{"formula": "MgZn3Se4", "sg": "P-43m", "case": "interstitial F, an ordered alloy", "xc": "r2SCAN", "Bader charge of the F atom (defect charge +1) [e]": -0.85, "Bader charge of the F atom (defect charge -1) [e]": -0.89}
{"formula": "bare anatase TiO2(101)", "case": "Cl atom (in ClH2Si; bonded to Si, and to Ti of the surface) of reacted SiH2Cl2 (split into ClH2Si (on O and Ti) and Cl (on Ti)), coverage 0.86 per nm²", "xc": "PBEsol ΔSCF on r²SCAN+rVV10 geometries", "remark": "its lab check passed, but had no case like this; other products may be lower", "core-level Cl 2p3/2 binding energy (from the vacuum level of the adsorbate-free surface, calibrated to one measured line) [eV]": 204.95}
{"formula": "amine-functionalized monoclinic HfO2(001) bearing 3.8 bridging NH2 and 3.8 bridging OH groups per square nanometer", "case": "N atom (in F2N; bonded to 2 F, and to N of the surface) of reacted NF3 (split into F2N (on N) and F (on Hf)), coverage 0.95 per nm²", "xc": "PBEsol ΔSCF on r²SCAN+rVV10 geometries", "remark": "its lab check passed, but had no case like this; the surface is metastable, as it has a lower form; other products may be lower; less sure, as electrons probably drifted into a level that the hole pulls down", "core-level N 1s binding energy (from the vacuum level of the adsorbate-free surface, calibrated to one measured line) [eV]": 409.52}
{"formula": "polar orthorhombic (Pca21) ZrO2 with Al on 6.25% of the cation sites and W on 3.12% of the cation sites", "case": "stress-free, one quasi-random Zr29Al2WO64 cell, lowest unconstrained path found for polarization reversal in 32 formula units", "xc": "LDA", "remark": "not checked against measurements", "switching barrier [meV per formula unit]": 15.7}
{"formula": "amorphous In-Zn oxide (In:Zn = 1:1)", "case": "O atom (bonded to 2 In and 2 Zn; 3.02 Å from the defect) at an O vacancy with one H 4.2 Å away (charge +1; as H on metal; the missing O was bonded to 3 In and 1 Zn; the metals nearest to the vacant site are In at 2.0 Å, In at 2.3 Å, In at 2.5 Å, Zn at 2.6 Å and Zn at 2.6 Å)", "xc": "HSE06 on r²SCAN geometries", "remark": "such values missed their lab check; a learned potential made the glass", "quadrupole coupling C_Q of ¹⁷O [MHz]": -2.20}
{"formula": "Si0.5Ge0.5(100) passivated with OH on the Si end and H on the Ge end of every dimer, switching sides from one dimer to the next in the row", "case": "surface Ge atom (bonded to H, Si and Ge, and to Ru of the adsorbate; 1.4 Å below the adsorbate-free surface's top heavy atom) beside reacted RuO4 (split into O2Ru (on Ge and Si), O (on Si) and O (on Ge and Si)), coverage 0.82 per nm²", "xc": "r²SCAN ΔSCF on r²SCAN+rVV10 geometries", "remark": "its lab check passed, but had no case like this; one random arrangement of the alloy; a 3p hole stands in for the 3d one; other products may be lower", "core-level Ge 3d5/2 binding energy (from the vacuum level of the adsorbate-free surface, calibrated to one measured line) [eV]": 33.43, "core-level Ge 3d5/2 binding-energy shift (relative to the substrate's own line) [eV]": 0.12, "initial-state part of the Ge 3d5/2 shift (relative to the substrate's own line) [eV]": -0.09, "final-state (screening) part of the Ge 3d5/2 shift (relative to the substrate's own line) [eV]": 0.21}
{"formula": "argutite (germanium dioxide)", "case": "arsenic substitutional on germanium neighboring an antimony substitutional on germanium, in its lowest form at each charge", "xc": "DD-r²SCAN", "remark": "not checked against measurements", "lowest principal value of the elastic dipole (positive if it expands the crystal) (charge 0) [eV]": 24.9, "middle principal value of the elastic dipole (positive if it expands the crystal) (charge 0) [eV]": 29.5, "highest principal value of the elastic dipole (positive if it expands the crystal) (charge 0) [eV]": 37.7}
{"formula": "the gas-phase dissociation Y(NH2)(OiPr)2⁺ → Y(NH2)(OiPr) + OiPr⁺ (rearranged)", "xc": "ωB97M-V//ωB97X-D3(BJ)", "remark": "not checked against measurements", "dissociation energy at 0 K [eV]": 2.56}
{"formula": "(110) face of bare niobium", "case": "ordered monolayer of the phosphonic acid C18H39O3P (R-PO(OH)2 → RPO3H* + ½ H2, R = octadecyl)", "xc": "BEEF-vdW on rev-vdW-DF2 geometries", "remark": "this kind of calculation missed its lab check", "packing density with the lowest energy per molecule (out of 3.72, 4.34 and 5.21) [molecules/nm²]": 3.72}
{"formula": "amorphous In-Ga-Zn-O (In:Ga:Zn = 2:1:3)", "case": "O atom (bonded to 2 In and 2 Zn; 2.98 Å from the defect) at interstitial H (charge -1; as H on metal; nearest metals Zn at 1.7 Å, Zn at 1.7 Å, Zn at 2.5 Å, Zn at 2.7 Å and In at 3.0 Å)", "xc": "r2SCAN", "remark": "not checked against measurements; a learned potential made the glass; usually not the lowest form at this charge; includes a lasting rearrangement of the glass; without the cell's charged background, about 0.2 eV higher per unit of positive charge; with the core hole its sign may differ", "initial-state O 1s binding-energy shift (relative to its element's mean in the defect-free film) [eV]": 0.04, "initial-state O 1s binding-energy shift (relative to the same atom without the defect) [eV]": 0.20}
{"formula": "unsupported (001) nanosheet of 3 cation layers taken from the θ polymorph of Al2O3 (C2/m)", "case": "indexed on a 11.8 × 2.9 × 5.6 Å cell, bare", "xc": "r²SCAN+rVV10", "remark": "not checked against measurements; it may have no barrier to the lower form; only metastable", "surface energy (mean of both faces) [J/m²]": 2.27, "energy relative to the bulk α (corundum, R-3c) phase [meV per cation]": 885.6, "energy above the lowest structure found for this film [meV per cation]": 82, "magnitude of the difference between its faces' vacuum levels [eV]": 0.64}
{"formula": "the gas-phase oxidative addition RhCl3 + Cl2 → RhCl5", "xc": "ωB97X-D3(BJ)", "Cl-Cl distance (reacting bond in the second reactant) [Å]": 1.98, "Cl-Cl Mayer bond order (reacting bond in the second reactant)": 1.10, "Hirshfeld charge on the Cl at the reaction site in the second reactant [e]": 0}